1. tetragonal lead zirconium oxide PbZrO₃ (space group P4mm), (001) in-plane biaxial strain of +2%, no out-of-plane cell relaxation: PBEsol (remark: doubtful) energy relative to the unstrained cell 10.21 meV/atom